First-principles data

SiO₂/Al₀.₂₅Ga₀.₇₅N stack with interfaces on the polar Al₀.₂₅Ga₀.₇₅N faces, Ga atom (bonded to 1 O at 1.83 Å and 3 N at 1.99 to 2.01 Å; 0.5 Å into the Al0.25Ga0.75N from the interface at the metal face (0001) of Al0.25Ga0.75N) in a stack / hybrid DFT (HSE06) (remark: one small model of the interface) / q_IAO(Ga) in the ground state 0.95 e
amorphous Al₂O₃/amorphous In₃GaZn₂O₈ heterostructure, Ga atom (bonded to 4 O at 1.79 to 1.89 Å; 2.5 Å from the defect's centre; 0.7 Å into the amorphous In3GaZn2O8 from the interface) at an O vacancy with added H (charge +3; 2.2 Å into the amorphous In3GaZn2O8 from the interface) in a stack / hybrid DFT (HSE06) (remark: one small model of the interface; includes a wider rearrangement of the stack; atoms move off their sites; the passivant doesn't stay bonded at the defect) / q_IAO(Ga) in the ground state 1.13 e
amorphous Al₂O₃/amorphous InGa₃Zn₂O₈ heterostructure, Ga atom (bonded to 5 O at 1.86 to 2.09 Å; 5.3 Å into the amorphous InGa3Zn2O8 from the interface) in a stack / hybrid DFT (HSE06) (remark: one small model of the interface) / q_IAO(Ga) in the ground state 1.02 e
amorphous HfO₂/amorphous InGa₃Zn₂O₈ heterostructure, Ga atom (bonded to 5 O at 1.85 to 2.21 Å; 6.8 Å into the amorphous InGa3Zn2O8 from the interface) in a stack / hybrid DFT (HSE06) (remark: one small model of the interface) / q_IAO(Ga) in the ground state 1.10 e
amorphous HfO₂/amorphous InGaZn₄O₇ heterostructure, Ga atom (bonded to 4 O at 1.83 to 1.89 Å; 0.5 Å into the amorphous InGaZn4O7 from the interface) in a stack / hybrid DFT (HSE06) (remark: one small model of the interface) / q_IAO(Ga) in the ground state 0.95 e
SiO₂/GaN stack with interfaces on the polar GaN faces, Ga atom (bonded to 4 N at 1.89 to 2.20 Å; 2.0 Å from the defect's centre; 3.2 Å into the GaN from the interface at the N face (000-1) of GaN) at interstitial H (charge +1; 5.2 Å into the GaN from the interface at the N face (000-1) of GaN) in a stack / hybrid DFT (HSE06) (remark: one small model of the interface) / q_IAO(Ga) in the ground state 0.86 e
HfO2 on GaAs(110), Ga atom (bonded to 4 As at 2.47 to 2.49 Å; 2.8 Å into the GaAs from the interface) in a stack / hybrid DFT (HSE06) (remark: one small model of the interface) / q_IAO(Ga) in the ground state 0.12 e
amorphous SiO₂ on the (001) surface of β-Ga₂O₃, Ga atom (bonded to 4 O at 1.82 to 1.86 Å; 4.6 Å into the β-Ga2O3 from the interface) in a stack / hybrid DFT (HSE06) (remark: one small model of the interface) / q_IAO(Ga) in the ground state 1.14 e